Simulation summary

1. O6 Sb1 Sc1 Sr2 in I4/m, #87: PBEsol volume 12.9 Å³/atom
2. Ca1 Pt2 Sc1 Zn1 in I-4m2, #119: r2SCAN energy of formation -0.98 eV/atom
3. Fe4 S4 Ti1 in I4/m, #87: PBEsol energy of formation -0.58 eV/atom
4. Sr2AuO2Br in R-3m: HSE06 (remark: doubtful: it includes the strain energy of another functional's geometry) energy of formation -2.12 eV/atom